First-principles data

When Sc$_3$Nb$_6$C$_8$ (space group P$\bar{3}$1m) is calculated with r2SCAN, the magnetic moment is 0.00 μB per atom.

When Ni3In2Sb (space group Immm) is calculated with LDA, the magnetic moment is 0.00 μB per atom.

When Pt$_2$Hf$_7$N$_6$ (space group P6$_3$/mmc) is calculated with r2SCAN, the magnetic moment is 0.00 μB per atom.

When CoZnB (space group Cmcm) is calculated with r2SCAN, the magnetic moment is 0.29 μB per atom.

When ScIn3S6 (space group R3) is calculated with PBEsol, the magnetic moment is 0.00 μB per atom.

We ran r2SCAN on TiAl2Ge (space group I-4m2) and found that its magnetic moment is 0.00 μB per atom.

We ran HSE06 on niobium pentoxide (space group C2/c) and found that its magnetic moment is 0.00 μB per atom.

When Ni$_2$SiP$_3$ (space group P2$_1$) is calculated with r2SCAN, the magnetic moment is 0.00 μB per atom.